Crystal  Symmetry  Functional  Difference between the lowest direct and fundamental band gaps (E_dir − Eg) in DD-r2SCANH [eV]
Sr2MgP2  #36  DD-r²SCANH with spin-orbit coupling  0.23
MgInSe2  I-4  DD-r²SCANH with spin-orbit coupling  0.77
orthorhombic PbBr2  -  DD-r²SCANH with spin-orbit coupling  0.11
BaSO4  P-1  DD-r²SCANH with spin-orbit coupling  0.00
LuBiO4  I-4m2  DD-r²SCANH with spin-orbit coupling  0.39
Pb2La2O7  #74  DD-r²SCANH with spin-orbit coupling  0.00
In2TiBr6  #87  DD-r²SCANH with spin-orbit coupling  0.29
chalcopyrite MgSiP2  -  DD-r²SCANH  0.00
Sr2ZrSnO6  #14  DD-r²SCANH with spin-orbit coupling  0.06
BaCa2Bi2  #164  DD-r²SCANH with spin-orbit coupling  0.29
Be3HCl5  #9  DD-r²SCANH  0.11
LaY4N5  #166  DD-r²SCANH with spin-orbit coupling  0.22
BaAl2S4  Cccm  DD-r²SCANH with spin-orbit coupling  0.00
Hg3Te2Br2  #199  DD-r²SCANH with spin-orbit coupling  0.02
Na2H2S3O10F2  #18  DD-r²SCANH  0.00
KCaCl3  #148  DD-r²SCANH  0.00
Cs2TlTaS4  #39  DD-r²SCANH with spin-orbit coupling  0.03
ZrSeS  #156  DD-r²SCANH with spin-orbit coupling  0.67
Cs2Ba3GeCl4  #71  DD-r²SCANH with spin-orbit coupling  0.00
HgBe2O3  Cmmm  DD-r²SCANH with spin-orbit coupling  0.24
SrBe2(PO4)2  P-3  DD-r²SCANH with spin-orbit coupling  0.29
CaCe(AsO4)2  I-4m2  DD-r²SCANH with spin-orbit coupling  0.04
BaCaMo2O8  #15  DD-r²SCANH with spin-orbit coupling  0.01
Cu4NbS4Cl  #82  DD-r²SCANH with spin-orbit coupling  0.33